Simulation summary

triclinic MnAl7W12O48 (space group P1, No. 1) by HSE06 => theoretical direct gap Eg^dir 3.20 eV
hexagonal Ti4SiN2(10-11) surface (space group P63/mmc, No. 194) by r2SCAN => surface energy σ 1.86 J m-2
orthorhombic lanthanum rhodium oxide(011) surface by r2SCAN (remark: may be polar) => surface energy σ 1.73 J m-2
tetragonal NiAsO4 (space group I41md, No. 109) by HSE06 => theoretical direct gap Eg^dir 1.49 eV
K2CdSnO4 (space group C2) by r2SCAN+rVV10 => net spin moment 0.00 μB per atom
tetragonal Hf4TaN4 (space group I4/m, No. 87), isolated Sr impurity by r2SCAN => dissolution energy of strontium 2.52 eV, E_sol(Sr) at the solubility limit 2.52 eV, ΔV per Sr atom 8.1 Å^3
monoclinic NaAu4Ga2 (space group P21/c, No. 14), Va_{Na}^0 by r2SCAN => net magnetic moment of the vacancy supercell relative to the pristine supercell 0.00 Bohr magnetons
monoclinic B2C18O4F12 (space group C2/c, No. 15) by r2SCAN => density 1.82 g/cm^3, formation energy ΔEcp relative to the most competing phases 444 meV per atom, atomisation energy per atom 5.63 eV/atom
orthorhombic NbTe5(041) surface (space group Cmcm, No. 63) by r2SCAN+rVV10 => surface energy σ 0.20 J m-2
tetragonal CaNi2Si2(103) surface (space group I4/mmm, No. 139), non-spin-polarized by r2SCAN => vacuum work function 3.83 eV
tetragonal Th4AlGe (space group I422, No. 97) by r2SCAN => atomic volume 28.1 A^3/atom
orthorhombic MgNiAl4 (space group Cmcm, No. 63) by r2SCAN => K0 92 GPa
Heusler Cu2HfAl by r2SCAN => G-modulus 59 GPa, modulus of elasticity in tension 157 GPa
3C-carborundum by r2SCANh => formation energy from the elements -0.32 eV/atom; vs lab value: formation enthalpy -65.3 kJ/mol (β, cubic, 298 K)
gamma-Nb4N3 (space group I4/mmm), (100) surface by r2SCAN (remark: on (100), next to Nb) => dissociation barrier of adsorbed H2 (r2SCAN) 0.28 eV, adsorption energy ΔE_ads of H2 dissociated into neighboring fragments, calculated with r2SCAN -0.86 eV, r2SCAN TS energy for H2 dissociation relative to the gas-phase molecule and clean surface -0.09 eV
monoclinic In6Te7(101) surface (space group P21/m, No. 11) by r2SCAN+rVV10 => surface energy σ 0.35 J m-2
cubic Cu63In (space group Fm-3m, No. 225), non-spin-polarized by r2SCAN => formation energy from the elements 0.01 eV/atom
alpha-Al2O3 (space group R-3c), Ni on Al's site by r2SCAN, against HSE06's band edges => donor ionization energy ΔED from the conduction band edge 5.98 eV, acceptor ionization energy ΔEA from the valence band edge 2.77 eV, deepest defect energy level (above the VBM or below the CBM, whichever is closer) 2.77 eV, defect-related photoluminescence (PL) peak energy 4.12 eV, classical capture barrier height in the configuration coordinate diagram 3.50 eV
perovskite calcium tantalum oxynitride by r2SCAN => density 7.29 g/cm^3, formation energy ΔEcp relative to the most competing phases 50 meV per atom, atomisation energy per atom 6.72 eV/atom
tetragonal RuTaO4(100) surface (space group I41md, No. 109) by r2SCAN => surface energy σ 1.19 J m-2
monoclinic Cu2HgSiTe2S2 (space group C2, No. 5), H_{i} by the study of a defect (r2SCAN, against HSE06's band edges) => defect formation energy at mid-gap under the most favorable growth conditions 1.58 eV
Ca4Al6O13 (space group I-43m), (100) surface by r2SCAN => surface energy σ 1.68 J m-2
cubic copper(I) tetracyanoborate (CuBC4N4) (space group P-43m, No. 215) by r2SCAN+rVV10 => atomic volume 15.5 A^3/atom
Ca16AuSi7O32 (space group Cm) by r2SCAN => formation energy from the elements -3.11 eV/atom
hexagonal Ac4Pt3Te (space group P63/mmc, No. 194) by r2SCAN => K0 64 GPa
orthorhombic Mo12NiSi3 (space group Pmmm, No. 47) by r2SCAN => atomic volume 14.5 A^3/atom
Cu3CdNi4V16O48 (space group C2) by HSE06 (remark: the magnetic order is undecided) => net spin moment 0.15 μB per atom
rhombohedral NiGe(BO3)2 (space group R-3, No. 148) by r2SCAN+U+rVV10 (remark: the magnetic order is undecided) => largest atom-resolved magnetic moment 1.74 Bohr magnetons, spontaneous magnetization 0.27 T, energy by which FM order is favored over the best competing order 0.0 meV per magnetic atom
hexagonal TbCu2Al3 (space group P6/mmm, No. 191) by r2SCAN (remark: 4f moments left out) => net spin moment 0.00 μB per atom
trigonal Co2Al(11-20) surface (space group P-3m1, No. 164) by RPBE => DFT (RPBE) adsorption energy for H* -0.587 eV, RPBE Ead(CO) -1.73 eV, DFT-RPBE adsorption energy of atomic hydrogen minus that of CO 1.14 eV
SrPdCd4 (space group Pmma), (012) surface by r2SCAN => surface energy σ 0.76 J m-2
rhombohedral Zn2FeCr3O8(02-21) surface (space group R-3m, No. 166) by r2SCAN (remark: may be polar) => surface energy σ 1.73 J m-2